Computed values

- Ni4Pt5 [C2/m, monoclinic], (001) face, 22.7 Å thick: DFT (r2SCAN) N(E) within ~0.2 eV of EF 1.052 states/eV per atom, spin polarization ratio near the Fermi energy -57.25 %, maximum atom-resolved spin moment 1.019 μB